According to TASK, an O vacancy in the interfacial region of orthorhombic HfO2(100) on amorphous Al2O3 (o-HfO2, d = 4.6 Å from interface 2, 3 Hf neighbours) (remark: one site in one model; a metastable level in HSE06; the same calculation in HSE06 missed its lab check) has an E(0/-1) − Ev, orthorhombic HfO2 of 5.09 eV and an E(-1/-2) − Ev, orthorhombic HfO2 of 4.78 eV. According to HSE06, hydrogen at an interstitial site near the junction of orthorhombic-phase HfO2(100) and amorphous SiO2 (1.9 Å from interface 1 in a-SiO2, bonded to 1 O for q = +1 and to 1 Si for q = -1) (remark: one site in one model; a metastable level; the H stays a proton, with its electrons on the stack's own atoms; its depth differs with its charge; this method missed its lab check) has an E(0/-1) − Ev, orthorhombic HfO2 of 2.55 eV, a (0/-1) transition level below the conduction band minimum of orthorhombic HfO2 of 3.48 eV, an ε(0/-1) − E_VBM, a-SiO2 of 3.08 eV and a trap level (0/-1) below EC of a-SiO2 of 4.39 eV.